According to r2SCAN meta-GGA, Zn2InPN4 (Pmn21) has a root-mean-square displacement of Zn along one axis at 298 K of 0.071 angstrom, a root-mean-square displacement of In along one axis at 298 K of 0.066 angstrom, a root-mean-square displacement of P along one axis at 298 K of 0.054 angstrom and a root-mean-square displacement of N along one axis at 298 K of 0.066 angstrom.
At the r2SCAN meta-GGA level, rock-salt CdS (Fm-3m) shows a root-mean-square displacement of Cd along one axis at 298 K of 0.104 angstrom and a root-mean-square displacement of S along one axis at 298 K of 0.107 angstrom.